DFT (r2SCAN) predicts that NbWCN (P3m1) has a resistivity–mean free path product in the basal plane of 21.12 10⁻¹⁶ Ω m² and a ρλ figure of merit for c-axis transport of 22.09 10⁻¹⁶ Ω m².

DFT-PBE gives hexagonal magnesium diboride (uniaxial strain ε = -0.8% along [0001]) a resistivity–mean free path product in the basal plane of 8.581 10⁻¹⁶ Ω m², a ρλ figure of merit for c-axis transport of 10.25 10⁻¹⁶ Ω m², a strain energy of 0.497 meV atom⁻¹ and a stress along the uniaxial loading direction (positive for tension) of -2.275 GPa.